Simulation summary

With r2SCAN meta-GGA, we obtain for GaAlNP (Pmm2) (remark: doubtful) a density of states within about 0.2 eV of the Fermi level of 0.016 states/eV per atom.
With DFT (PBE), we obtain for rock-salt lutetium monosulfide (+1.5% biaxial strain in the (001) plane) a density of states within about 0.2 eV of the Fermi level of 0.442 states/eV per atom, a mean Fermi velocity of 8.744 10⁵ m/s, an energy relative to the unstrained cell of 6.561 meV/atom, a mean in-plane stress, positive in tension of 3.637 GPa, a Drude plasma energy (mean over directions) of 7.224 eV and a Drude plasma energy (in the basal plane) of 7.176 eV.
Calculations on hcp elemental thallium with DFT (PBE) yield a density of states within about 0.2 eV of the Fermi level of 0.448 states/eV per atom and a mean Fermi velocity of 10.54 10⁵ m/s.
With PBE+D3, we obtain for NaCl-type indium(II) telluride (-3% biaxial strain in the (111) plane) a density of states within about 0.2 eV of the Fermi level of 0.460 states/eV per atom, a mean Fermi velocity of 9.868 10⁵ m/s, a Drude plasma energy (mean over directions) of 6.725 eV, a Drude plasma energy (in the basal plane) of 6.641 eV, a Drude plasma energy (along c) of 6.890 eV and a resistivity times mean free path, ρλ (mean over directions) of 11.71 10⁻¹⁶ Ω m².